Computed values

Calculations on the (100) surface of Cs2InAlBr4Cl2 (I4/mmm) (15.8 Å film) with DFT (PBEsol) (remark: doubtful: the cells may differ in a second way, such as a distortion that only some of them made, so their differences needn't come from the stated change) yield a mean distance to the nearest neighbour of 2.658 Å, a distance between the film's outermost nuclei of 19.09 Å and a shortest distance between two atoms of 2.168 Å.
With DFT (PBE), we obtain for the monoclinic Sc5AlN6 (100) surface (C2/m) (14.1 Å film) a mean distance to the nearest neighbour of 2.135 Å, a distance between the film's outermost nuclei of 12.35 Å and a shortest distance between two atoms of 1.978 Å.
Calculations on a free-standing 2D crystal of monoclinic GeP (germanium monophosphide) (C2/m) (1 layer) with PBE+D3(BJ) (remark: doubtful: the k-mesh, or the interpolation on it, may be too coarse) yield a mean distance to the nearest neighbour of 2.351 Å, a height between the outermost atoms of 4.944 Å, a lattice constant a of 3.716 Å and a lattice constant b of 21.02 Å.
Calculations on the (100) surface of rutile HfO2 (P42/mnm) (9.7 Å film) with DFT (PBE) yield a mean distance to the nearest neighbour of 2.008 Å, a distance between the film's outermost nuclei of 9.267 Å and a shortest distance between two atoms of 1.982 Å.
Calculations on a (010) film of TiSi2 (about 10 Å thick, with Al for the outermost Si) with DFT (PBE) yield a mean distance to the nearest neighbour of 2.526 Å, a height between the outermost atoms of 9.654 Å and a distance from a replaced site to the nearest atom of the rest of the film of 2.570 Å.
Calculations on the trigonal SnSeTe (11-20) surface (P3m1) (6.2 Å film) with DFT (PBEsol) yield a mean distance to the nearest neighbour of 2.690 Å, a distance between the film's outermost nuclei of 4.925 Å and a shortest distance between two atoms of 2.619 Å.
With DFT (PBEsol), we obtain for a (110) thin film of ZnSnSb2 (zinc tin antimonide) (about 9 Å thick, with P for the outermost Sb) a mean distance to the nearest neighbour of 2.499 Å, a height between the outermost atoms of 6.428 Å and a distance from a replaced site to the nearest atom of the rest of the film of 2.340 Å.
With DFT (PBEsol), we obtain for the rhombohedral In2NSb (11-20) surface (R3m) (7.8 Å film) a mean distance to the nearest neighbour of 2.306 Å, a distance between the film's outermost nuclei of 7.500 Å and a shortest distance between two atoms of 2.096 Å.